Relaxed structures from a DFT study of Ag at the coincidence interface of Ru(0001) with Ti-terminated TiN(111)

They can include metastable forms and reference structures, such as a clean host or a free molecule. Learned potentials proposed many of the starting structures, and made any amorphous part.

A periodic cell (AgN39Ru95Ti52), relaxed in r2SCAN with the first 42 atoms held:
187
Lattice="10.8172 0 0 -5.4086 9.368 0 5.4086 -3.1227 22.3658" pbc="T T T"
N 11.245 -1.65 18.346
N 12.058 1.209 18.323
N 4.123 1.935 18.346
N 9.988 3.342 18.346
N 8.332 -2.351 18.398
N 14.12 -0.964 18.357
N 6.186 -0.238 18.398
N 9.146 0.509 18.357
N 7.038 2.648 18.37
N 2.091 4.081 18.357
N 4.997 4.837 18.37
N 7.913 5.509 18.37
N 0.021 6.216 18.398
Ti 4.906 -1.505 19.528
Ti 7.875 -0.608 19.528
Ti 10.822 0.037 19.503
Ti 2.873 0.724 19.503
Ti 5.772 1.468 19.542
Ti 11.661 2.865 19.503
Ti 6.649 4.332 19.535
Ti 9.567 5.004 19.542
Ti 1.758 5.74 19.528
Ti 4.608 6.523 19.542
Ti 12.869 -2.195 19.551
Ti 8.705 2.208 19.551
Ti 3.782 3.613 19.551
Ru 5.323 3.512 21.736
Ru 8.022 3.593 21.736
Ru 6.603 5.89 21.736
Ru 10.685 -1.152 21.754
Ru 13.416 -1.059 21.762
Ru 3.972 1.2 21.754
Ru 6.758 1.179 21.762
Ru 9.415 1.167 21.762
Ru 12.058 1.209 21.77
Ru 2.526 3.518 21.762
Ru 10.7 3.578 21.754
Ru 3.865 5.813 21.762
Ru 9.325 6.002 21.762
Ru 8.022 -1.197 21.864
Ru 5.342 -1.083 21.864
Ru 1.175 5.907 21.864
Ru 5.279 0.406 1.528
Ru 7.976 0.436 1.528
Ru 3.954 2.761 1.545
Ru 6.64 2.766 1.53
Ru 9.36 2.781 1.548
Ru -0.082 5.106 1.532
Ru 2.615 5.13 1.53
Ru 5.299 5.124 1.518
Ru 8.012 5.105 1.519
Ru -1.456 7.427 1.53
Ru 1.242 7.455 1.505
Ru 3.936 7.482 1.532
Ru 6.639 7.452 1.548
Ru 2.591 0.399 1.581
Ru 10.684 0.445 1.583
Ru 1.268 2.782 1.584
Ru 3.956 -0.376 3.649
Ru 9.335 -0.352 3.65
Ru 5.305 1.977 3.641
Ru 7.998 1.991 3.639
Ru 3.953 4.334 3.648
Ru 6.651 4.332 3.636
Ru -2.812 6.666 3.641
Ru -0.101 6.67 3.648
Ru 2.593 6.679 3.645
Ru 5.287 6.673 3.643
Ru 1.233 -0.363 3.668
Ru 6.645 -0.361 3.652
Ru -0.111 2.001 3.668
Ru 2.607 1.985 3.667
Ru -1.454 4.342 3.651
Ru 1.257 4.349 3.654
Ru 2.601 0.413 5.787
Ru 5.303 0.421 5.812
Ru 7.998 0.434 5.807
Ru 10.698 0.433 5.787
Ru 1.255 2.778 5.789
Ru 3.967 2.768 5.801
Ru 6.657 2.777 5.809
Ru 9.354 2.79 5.798
Ru -0.113 5.116 5.825
Ru 2.612 5.109 5.821
Ru 5.3 5.108 5.809
Ru 8 5.115 5.809
Ru -1.466 7.444 5.816
Ru 3.942 7.45 5.817
Ru 6.639 7.436 5.806
Ru 1.245 7.458 5.825
Ru 3.946 -0.366 7.911
Ru 12.039 -0.365 7.873
Ru 9.351 -0.348 7.905
Ru 2.619 1.969 7.868
Ru 5.321 1.968 7.892
Ru 8.033 2.004 7.884
Ru 10.714 2.016 7.869
Ru 1.259 4.33 7.911
Ru 3.969 4.301 7.944
Ru 6.659 4.34 7.913
Ru -0.114 6.678 7.938
Ru 2.597 6.659 7.938
Ru 5.283 6.655 7.923
Ru 7.979 6.676 7.923
Ru 6.659 -0.337 7.961
Ru 9.342 4.35 7.953
Ru 2.558 0.376 9.964
Ru 10.696 0.492 9.951
Ru 1.311 2.751 9.955
Ru 5.268 0.321 10.117
Ru 8.063 0.399 10.085
Ru 3.941 2.659 10.065
Ru 9.506 2.839 10.096
Ru -0.038 5.142 10.067
Ru 2.606 5.081 10.077
Ru 5.279 5.111 10.112
Ru 8 5.193 10.105
Ru -1.491 7.451 10.066
Ru 1.248 7.453 10.058
Ru 3.895 7.489 10.056
Ru 6.552 7.482 10.062
Ag 6.716 2.755 10.168
Ti 5.014 -1.435 12.333
Ti 7.877 -0.74 12.325
Ti 10.825 -0.094 12.298
Ti 2.973 0.795 12.31
Ti 5.798 1.44 12.339
Ti 8.709 2.139 12.304
Ti 0.729 2.926 12.306
Ti 3.736 3.656 12.287
Ti 6.638 4.384 12.329
Ti 9.514 5.052 12.284
Ti 1.636 5.795 12.335
Ti 4.583 6.463 12.284
Ti 7.529 7.208 12.296
N 12.512 -0.465 13.437
N 10.376 1.649 13.437
N 2.458 2.447 13.437
N 9.557 -1.212 13.476
N 4.579 0.251 13.498
N 7.459 0.942 13.493
N 5.384 3.155 13.463
N 8.301 3.83 13.47
N 0.388 4.581 13.48
N 3.307 5.32 13.49
N 6.257 6.024 13.473
N -1.644 6.728 13.492
N 1.237 7.452 13.515
Ti 12.055 1.207 14.637
Ti 11.236 -1.673 14.672
Ti 3.325 -0.95 14.67
Ti 6.224 -0.241 14.691
Ti 9.136 0.482 14.664
Ti 4.144 1.949 14.676
Ti 7.046 2.644 14.671
Ti 9.966 3.364 14.672
Ti 2.068 4.095 14.667
Ti 4.98 4.823 14.675
Ti 7.915 5.527 14.683
Ti -0.002 6.242 14.685
Ti 2.907 6.985 14.684
N 12.9 -2.156 15.915
N 4.984 -1.439 15.94
N 7.893 -0.713 15.94
N 10.811 0.007 15.899
N 2.901 0.733 15.901
N 5.805 1.454 15.924
N 8.718 2.163 15.911
N 11.637 2.889 15.9
N 3.732 3.624 15.915
N 6.647 4.332 15.918
N 9.563 5.041 15.927
N 1.659 5.775 15.937
N 4.577 6.502 15.924
Ti 6.65 -1.915 17.2
Ti 9.562 -1.187 17.169
Ti 12.484 -0.47 17.152
Ti 4.562 0.247 17.171
Ti 7.47 0.97 17.164
Ti 10.391 1.678 17.152
Ti 2.48 2.418 17.153
Ti 5.385 3.139 17.16
Ti 8.314 3.832 17.158
Ti 0.412 4.568 17.17
Ti 3.328 5.301 17.163
Ti 6.247 6.023 17.158
Ti 9.15 6.723 17.166

A periodic cell (AgN39Ru95Ti52), relaxed in r2SCAN with the first 42 atoms held:
187
Lattice="10.8172 0 0 -5.4086 9.368 0 5.4086 -3.1227 22.3658" pbc="T T T"
N 11.245 -1.65 18.346
N 12.058 1.209 18.323
N 4.123 1.935 18.346
N 9.988 3.342 18.346
N 8.332 -2.351 18.398
N 14.12 -0.964 18.357
N 6.186 -0.238 18.398
N 9.146 0.509 18.357
N 7.038 2.648 18.37
N 2.091 4.081 18.357
N 4.997 4.837 18.37
N 7.913 5.509 18.37
N 0.021 6.216 18.398
Ti 4.906 -1.505 19.528
Ti 7.875 -0.608 19.528
Ti 10.822 0.037 19.503
Ti 2.873 0.724 19.503
Ti 5.772 1.468 19.542
Ti 11.661 2.865 19.503
Ti 6.649 4.332 19.535
Ti 9.567 5.004 19.542
Ti 1.758 5.74 19.528
Ti 4.608 6.523 19.542
Ti 12.869 -2.195 19.551
Ti 8.705 2.208 19.551
Ti 3.782 3.613 19.551
Ru 5.323 3.512 21.736
Ru 8.022 3.593 21.736
Ru 6.603 5.89 21.736
Ru 10.685 -1.152 21.754
Ru 13.416 -1.059 21.762
Ru 3.972 1.2 21.754
Ru 6.758 1.179 21.762
Ru 9.415 1.167 21.762
Ru 12.058 1.209 21.77
Ru 2.526 3.518 21.762
Ru 10.7 3.578 21.754
Ru 3.865 5.813 21.762
Ru 9.325 6.002 21.762
Ru 8.022 -1.197 21.864
Ru 5.342 -1.083 21.864
Ru 1.175 5.907 21.864
Ru 5.275 0.407 1.528
Ru 7.974 0.437 1.542
Ru 3.95 2.763 1.549
Ru 6.635 2.765 1.518
Ru 9.355 2.782 1.548
Ru -0.085 5.108 1.531
Ru 2.61 5.133 1.531
Ru 5.295 5.125 1.52
Ru 8.007 5.106 1.52
Ru -1.462 7.428 1.529
Ru 1.237 7.455 1.5
Ru 3.931 7.483 1.529
Ru 6.634 7.454 1.548
Ru 2.586 0.401 1.583
Ru 10.68 0.446 1.582
Ru 1.263 2.782 1.585
Ru 6.637 -0.358 3.642
Ru 9.327 -0.349 3.65
Ru 5.296 1.98 3.649
Ru 7.989 1.998 3.641
Ru -1.463 4.344 3.642
Ru 3.945 4.336 3.644
Ru 6.642 4.334 3.64
Ru -2.823 6.667 3.641
Ru -0.11 6.672 3.642
Ru 5.279 6.674 3.644
Ru 1.226 -0.359 3.67
Ru 3.946 -0.372 3.652
Ru -0.12 2.004 3.674
Ru 2.6 1.988 3.671
Ru 1.249 4.349 3.654
Ru 2.584 6.681 3.651
Ru 2.586 0.419 5.79
Ru 5.29 0.428 5.812
Ru 7.984 0.443 5.814
Ru 10.685 0.437 5.787
Ru 1.235 2.778 5.795
Ru 3.962 2.768 5.813
Ru 6.641 2.782 5.805
Ru 9.341 2.798 5.798
Ru -0.123 5.123 5.816
Ru 2.595 5.12 5.82
Ru 5.291 5.109 5.817
Ru 7.984 5.117 5.815
Ru -1.48 7.445 5.815
Ru 6.626 7.441 5.809
Ru 1.229 7.455 5.808
Ru 3.93 7.452 5.812
Ru 3.924 -0.363 7.903
Ru 6.639 -0.36 7.902
Ru 12.02 -0.363 7.871
Ru 9.336 -0.346 7.884
Ru 2.604 1.977 7.874
Ru 5.32 1.978 7.942
Ru 8.013 2.033 7.893
Ru 10.684 2.02 7.895
Ru 1.242 4.335 7.905
Ru 3.943 4.306 7.926
Ru 9.337 4.36 7.928
Ru -0.134 6.683 7.934
Ru 5.265 6.659 7.931
Ru 7.959 6.682 7.93
Ru 6.636 4.335 7.95
Ru 2.577 6.671 7.954
Ru 2.532 0.382 9.95
Ru 10.716 0.488 9.982
Ru 1.292 2.761 9.96
Ru 5.221 0.349 10.076
Ag 7.988 0.501 10.149
Ru 3.962 2.659 10.068
Ru 6.652 2.829 10.101
Ru 9.451 2.907 10.1
Ru -0.048 5.15 10.052
Ru 2.587 5.085 10.069
Ru 5.265 5.084 10.082
Ru 7.967 5.153 10.092
Ru 1.205 7.423 10.074
Ru -1.503 7.466 10.079
Ru 3.877 7.461 10.098
Ru 6.517 7.495 10.072
Ti 5.019 -1.425 12.335
Ti 10.841 -0.101 12.31
Ti 2.991 0.794 12.298
Ti 5.829 1.497 12.277
Ti 8.713 2.18 12.318
Ti 0.73 2.925 12.304
Ti 3.739 3.656 12.292
Ti 6.652 4.339 12.303
Ti 9.526 5.058 12.285
Ti 1.646 5.794 12.329
Ti 4.601 6.449 12.288
Ti 7.534 7.195 12.292
Ti 7.901 -0.803 12.385
N 12.526 -0.47 13.437
N 10.385 1.646 13.442
N 2.467 2.442 13.434
N 9.569 -1.223 13.49
N 4.593 0.259 13.481
N 7.468 0.94 13.463
N 5.392 3.151 13.465
N 8.309 3.835 13.471
N 0.397 4.583 13.479
N 3.316 5.313 13.493
N 6.268 6.013 13.469
N -1.639 6.729 13.493
N 1.247 7.448 13.524
Ti 12.062 1.208 14.635
Ti 11.239 -1.679 14.675
Ti 3.33 -0.954 14.668
Ti 6.231 -0.229 14.682
Ti 9.147 0.485 14.666
Ti 4.149 1.938 14.67
Ti 7.054 2.631 14.673
Ti 9.977 3.364 14.678
Ti 2.073 4.091 14.666
Ti 4.992 4.824 14.681
Ti 7.92 5.522 14.679
Ti 0.007 6.247 14.683
Ti 2.914 6.971 14.701
N 12.905 -2.158 15.914
N 4.989 -1.436 15.937
N 7.897 -0.711 15.938
N 10.816 0.006 15.899
N 2.907 0.732 15.899
N 5.808 1.453 15.924
N 8.723 2.162 15.911
N 11.643 2.886 15.899
N 3.737 3.62 15.912
N 6.653 4.33 15.918
N 9.568 5.042 15.927
N 1.662 5.771 15.939
N 4.584 6.497 15.928
Ti 6.649 -1.913 17.202
Ti 9.565 -1.188 17.17
Ti 12.487 -0.47 17.152
Ti 4.565 0.246 17.167
Ti 7.472 0.97 17.165
Ti 10.392 1.678 17.151
Ti 2.483 2.417 17.153
Ti 5.387 3.138 17.158
Ti 8.313 3.831 17.156
Ti 0.414 4.568 17.169
Ti 3.331 5.3 17.164
Ti 6.25 6.023 17.16
Ti 9.152 6.721 17.165

A periodic cell (AgN39Ru95Ti52), relaxed in r2SCAN with the first 42 atoms held:
187
Lattice="10.8172 0 0 -5.4086 9.368 0 5.4086 -3.1227 22.3658" pbc="T T T"
N 11.245 -1.65 18.346
N 12.058 1.209 18.323
N 4.123 1.935 18.346
N 9.988 3.342 18.346
N 8.332 -2.351 18.398
N 14.12 -0.964 18.357
N 6.186 -0.238 18.398
N 9.146 0.509 18.357
N 7.038 2.648 18.37
N 2.091 4.081 18.357
N 4.997 4.837 18.37
N 7.913 5.509 18.37
N 0.021 6.216 18.398
Ti 4.906 -1.505 19.528
Ti 7.875 -0.608 19.528
Ti 10.822 0.037 19.503
Ti 2.873 0.724 19.503
Ti 5.772 1.468 19.542
Ti 11.661 2.865 19.503
Ti 6.649 4.332 19.535
Ti 9.567 5.004 19.542
Ti 1.758 5.74 19.528
Ti 4.608 6.523 19.542
Ti 12.869 -2.195 19.551
Ti 8.705 2.208 19.551
Ti 3.782 3.613 19.551
Ru 5.323 3.512 21.736
Ru 8.022 3.593 21.736
Ru 6.603 5.89 21.736
Ru 10.685 -1.152 21.754
Ru 13.416 -1.059 21.762
Ru 3.972 1.2 21.754
Ru 6.758 1.179 21.762
Ru 9.415 1.167 21.762
Ru 12.058 1.209 21.77
Ru 2.526 3.518 21.762
Ru 10.7 3.578 21.754
Ru 3.865 5.813 21.762
Ru 9.325 6.002 21.762
Ru 8.022 -1.197 21.864
Ru 5.342 -1.083 21.864
Ru 1.175 5.907 21.864
Ru 5.276 0.406 1.528
Ru 7.975 0.438 1.529
Ru 3.951 2.762 1.548
Ru 6.638 2.767 1.52
Ru 9.357 2.783 1.55
Ru -0.083 5.108 1.528
Ru 2.612 5.131 1.528
Ru 5.297 5.125 1.52
Ru 8.008 5.106 1.521
Ru -1.46 7.428 1.529
Ru 1.239 7.455 1.516
Ru 3.933 7.483 1.529
Ru 6.636 7.453 1.55
Ru 2.59 0.4 1.584
Ru 10.681 0.445 1.585
Ru 1.265 2.784 1.585
Ru 6.641 -0.356 3.643
Ru 5.299 1.98 3.643
Ru 7.993 1.995 3.641
Ru -1.46 4.342 3.643
Ru 3.949 4.335 3.641
Ru 6.646 4.332 3.64
Ru -2.819 6.667 3.642
Ru -0.108 6.673 3.644
Ru 2.589 6.681 3.642
Ru 5.284 6.675 3.643
Ru 1.229 -0.36 3.672
Ru 3.95 -0.373 3.66
Ru 9.329 -0.348 3.66
Ru -0.117 2.002 3.671
Ru 2.602 1.986 3.671
Ru 1.252 4.349 3.66
Ru 2.595 0.416 5.795
Ru 5.297 0.428 5.811
Ru 7.992 0.445 5.811
Ru 10.685 0.431 5.795
Ru 1.245 2.785 5.794
Ru 3.964 2.77 5.807
Ru 6.65 2.778 5.817
Ru 9.34 2.793 5.807
Ru -0.117 5.119 5.81
Ru 2.603 5.111 5.81
Ru 5.295 5.107 5.818
Ru 7.989 5.116 5.816
Ru -1.479 7.446 5.811
Ru 6.632 7.438 5.807
Ru 1.237 7.457 5.819
Ru 3.936 7.454 5.81
Ru 3.937 -0.371 7.924
Ru 12.025 -0.361 7.873
Ru 6.655 -0.342 7.911
Ru 9.331 -0.34 7.925
Ru 2.609 1.974 7.872
Ru 5.317 1.986 7.925
Ru 8.017 2.016 7.926
Ru 10.704 2.019 7.872
Ru 1.254 4.342 7.922
Ru 3.949 4.304 7.926
Ru 9.34 4.36 7.924
Ru -0.131 6.683 7.911
Ru 2.588 6.66 7.91
Ru 5.273 6.656 7.925
Ru 7.965 6.681 7.928
Ru 6.645 4.333 7.958
Ru 2.53 0.384 9.96
Ru 10.681 0.503 9.962
Ru 1.299 2.753 9.957
Ru 5.257 0.404 10.061
Ru 8.037 0.493 10.106
Ru 3.97 2.659 10.063
Ru 6.689 2.772 10.093
Ru 9.429 2.86 10.063
Ru 2.616 5.043 10.108
Ru -0.08 5.1 10.059
Ru 5.266 5.075 10.091
Ru 7.973 5.155 10.092
Ru -1.55 7.469 10.109
Ru 3.931 7.495 10.059
Ru 6.526 7.484 10.063
Ag 1.234 7.456 10.184
Ti 10.831 -0.096 12.302
Ti 2.988 0.792 12.302
Ti 5.846 1.485 12.282
Ti 8.697 2.142 12.296
Ti 0.731 2.925 12.302
Ti 3.736 3.655 12.296
Ti 6.652 4.332 12.3
Ti 9.52 5.055 12.284
Ti 4.591 6.453 12.284
Ti 7.524 7.197 12.296
Ti 4.98 -1.416 12.351
Ti 7.92 -0.718 12.35
Ti 1.647 5.758 12.35
N 12.518 -0.467 13.437
N 10.381 1.649 13.437
N 2.465 2.441 13.436
N 9.569 -1.214 13.485
N 4.587 0.262 13.486
N 7.471 0.949 13.498
N 5.391 3.151 13.468
N 8.302 3.828 13.467
N 0.389 4.576 13.485
N 3.313 5.313 13.498
N 6.26 6.011 13.467
N -1.648 6.731 13.498
N 1.243 7.454 13.483
Ti 12.06 1.208 14.633
Ti 11.236 -1.676 14.674
Ti 3.321 -0.95 14.677
Ti 6.227 -0.242 14.68
Ti 9.152 0.487 14.677
Ti 4.151 1.937 14.673
Ti 7.051 2.639 14.681
Ti 9.972 3.363 14.673
Ti 2.071 4.088 14.676
Ti 4.985 4.829 14.682
Ti 7.914 5.524 14.681
Ti 0.006 6.249 14.679
Ti 2.903 6.985 14.68
N 12.9 -2.159 15.914
N 4.987 -1.437 15.937
N 7.894 -0.712 15.936
N 10.817 0.006 15.9
N 2.904 0.733 15.901
N 5.807 1.451 15.923
N 8.722 2.163 15.913
N 11.639 2.885 15.9
N 3.737 3.62 15.914
N 6.65 4.331 15.918
N 9.566 5.041 15.923
N 1.661 5.775 15.937
N 4.578 6.501 15.924
Ti 6.65 -1.914 17.199
Ti 9.563 -1.19 17.169
Ti 12.484 -0.47 17.152
Ti 4.565 0.247 17.169
Ti 7.47 0.97 17.163
Ti 10.392 1.679 17.152
Ti 2.482 2.417 17.152
Ti 5.385 3.14 17.16
Ti 8.314 3.831 17.158
Ti 0.412 4.568 17.169
Ti 3.329 5.302 17.163
Ti 6.251 6.022 17.159
Ti 9.151 6.721 17.163

A periodic cell (AgN39Ru95Ti52), relaxed in r2SCAN with the first 42 atoms held:
187
Lattice="10.8172 0 0 -5.4086 9.368 0 5.4086 -3.1227 22.3658" pbc="T T T"
N 11.245 -1.65 18.346
N 12.058 1.209 18.323
N 4.123 1.935 18.346
N 9.988 3.342 18.346
N 8.332 -2.351 18.398
N 14.12 -0.964 18.357
N 6.186 -0.238 18.398
N 9.146 0.509 18.357
N 7.038 2.648 18.37
N 2.091 4.081 18.357
N 4.997 4.837 18.37
N 7.913 5.509 18.37
N 0.021 6.216 18.398
Ti 4.906 -1.505 19.528
Ti 7.875 -0.608 19.528
Ti 10.822 0.037 19.503
Ti 2.873 0.724 19.503
Ti 5.772 1.468 19.542
Ti 11.661 2.865 19.503
Ti 6.649 4.332 19.535
Ti 9.567 5.004 19.542
Ti 1.758 5.74 19.528
Ti 4.608 6.523 19.542
Ti 12.869 -2.195 19.551
Ti 8.705 2.208 19.551
Ti 3.782 3.613 19.551
Ru 5.323 3.512 21.736
Ru 8.022 3.593 21.736
Ru 6.603 5.89 21.736
Ru 10.685 -1.152 21.754
Ru 13.416 -1.059 21.762
Ru 3.972 1.2 21.754
Ru 6.758 1.179 21.762
Ru 9.415 1.167 21.762
Ru 12.058 1.209 21.77
Ru 2.526 3.518 21.762
Ru 10.7 3.578 21.754
Ru 3.865 5.813 21.762
Ru 9.325 6.002 21.762
Ru 8.022 -1.197 21.864
Ru 5.342 -1.083 21.864
Ru 1.175 5.907 21.864
Ru 5.276 0.407 1.533
Ru 7.971 0.436 1.527
Ru 3.949 2.764 1.55
Ru 6.635 2.765 1.52
Ru 9.354 2.783 1.548
Ru -0.086 5.108 1.529
Ru 2.61 5.133 1.527
Ru 5.295 5.125 1.518
Ru 8.007 5.106 1.52
Ru -1.461 7.428 1.53
Ru 1.237 7.456 1.5
Ru 3.932 7.481 1.544
Ru 6.633 7.453 1.547
Ru 2.585 0.401 1.584
Ru 10.68 0.445 1.583
Ru 1.263 2.782 1.584
Ru 9.324 -0.346 3.65
Ru 5.295 1.98 3.647
Ru 7.987 1.994 3.639
Ru -1.465 4.343 3.642
Ru 3.945 4.335 3.649
Ru 6.642 4.331 3.638
Ru -2.822 6.669 3.643
Ru -0.111 6.673 3.645
Ru 2.583 6.682 3.641
Ru 5.282 6.673 3.644
Ru 1.225 -0.359 3.674
Ru 3.947 -0.371 3.653
Ru 6.635 -0.357 3.654
Ru -0.121 2.004 3.668
Ru 2.6 1.986 3.672
Ru 1.248 4.348 3.651
Ru 2.581 0.414 5.796
Ru 5.296 0.425 5.827
Ru 7.982 0.446 5.807
Ru 10.685 0.437 5.784
Ru 1.237 2.782 5.791
Ru 3.956 2.776 5.815
Ru 6.644 2.781 5.815
Ru 9.333 2.795 5.807
Ru -0.123 5.124 5.814
Ru 2.594 5.113 5.808
Ru 5.29 5.104 5.808
Ru 7.982 5.118 5.814
Ru -1.48 7.449 5.817
Ru 6.63 7.444 5.801
Ru 1.227 7.458 5.81
Ru 3.926 7.457 5.815
Ru 3.925 -0.357 7.913
Ru 12.006 -0.363 7.89
Ru 9.327 -0.325 7.885
Ru 2.601 1.972 7.874
Ru 5.308 1.985 7.93
Ru 8.004 2.017 7.92
Ru 10.691 2.018 7.868
Ru 1.239 4.338 7.902
Ru 3.944 4.32 7.949
Ru 9.333 4.363 7.927
Ru 5.265 6.647 7.889
Ru -0.135 6.683 7.936
Ru 2.569 6.657 7.9
Ru 7.96 6.682 7.923
Ru 6.653 -0.35 7.961
Ru 6.635 4.336 7.953
Ru 1.282 2.754 9.936
Ru 2.523 0.386 9.971
Ru 10.675 0.541 9.99
Ru 5.275 0.353 10.075
Ru 7.968 0.514 10.089
Ru 3.95 2.667 10.067
Ru 6.688 2.783 10.088
Ru 9.409 2.854 10.066
Ru 2.556 5.022 10.105
Ru -0.055 5.145 10.061
Ru 5.272 5.053 10.124
Ru 7.954 5.158 10.09
Ru -1.508 7.466 10.062
Ru 1.161 7.453 10.084
Ag 3.867 7.507 10.143
Ru 6.576 7.473 10.059
Ti 5.017 -1.426 12.336
Ti 7.865 -0.716 12.33
Ti 10.855 -0.083 12.312
Ti 2.992 0.799 12.307
Ti 5.844 1.486 12.286
Ti 8.705 2.143 12.295
Ti 0.738 2.932 12.295
Ti 3.741 3.657 12.298
Ti 6.657 4.319 12.301
Ti 9.52 5.049 12.283
Ti 1.637 5.801 12.333
Ti 7.534 7.198 12.288
Ti 4.632 6.404 12.35
N 9.563 -1.21 13.448
N 12.529 -0.467 13.44
N 10.387 1.651 13.438
N 2.467 2.447 13.436
N 4.592 0.259 13.483
N 7.467 0.949 13.495
N 5.393 3.145 13.472
N 8.309 3.825 13.467
N 0.393 4.583 13.478
N 3.315 5.315 13.498
N 6.27 6.005 13.474
N -1.638 6.725 13.489
N 1.241 7.458 13.517
Ti 12.063 1.211 14.637
Ti 11.239 -1.673 14.672
Ti 3.329 -0.954 14.668
Ti 6.224 -0.235 14.689
Ti 9.153 0.474 14.66
Ti 4.152 1.937 14.675
Ti 7.056 2.638 14.682
Ti 9.978 3.361 14.674
Ti 2.078 4.1 14.668
Ti 4.99 4.818 14.696
Ti 7.912 5.524 14.678
Ti 0.003 6.245 14.683
Ti 2.912 6.989 14.682
N 12.904 -2.158 15.913
N 4.988 -1.438 15.938
N 7.898 -0.711 15.935
N 10.817 0.006 15.899
N 2.907 0.731 15.9
N 5.809 1.452 15.926
N 8.726 2.161 15.91
N 11.642 2.888 15.898
N 3.735 3.618 15.917
N 6.656 4.328 15.923
N 9.568 5.04 15.923
N 1.663 5.777 15.936
N 4.581 6.501 15.924
Ti 6.65 -1.915 17.199
Ti 9.565 -1.188 17.169
Ti 12.486 -0.47 17.151
Ti 4.563 0.247 17.17
Ti 7.473 0.97 17.162
Ti 10.391 1.678 17.15
Ti 2.482 2.418 17.153
Ti 5.387 3.138 17.159
Ti 8.315 3.833 17.158
Ti 0.414 4.566 17.17
Ti 3.329 5.302 17.165
Ti 6.252 6.024 17.158
Ti 9.153 6.721 17.165
